Calculated properties

compound	space group	system	method	remark	result
monoclinic ordered KZr$_{0.5}$Ti$_{0.5}$O$_{3}$	#8	1:1 superlattice	DFT-PBEsol	doubtful	harmonic mean of the directional hole effective masses 4.170 m₀
rhombohedral VCoNiSi$_{3}$	#160	-	r2SCAN+rVV10	-	mean atomic volume 12.9 A^3/atom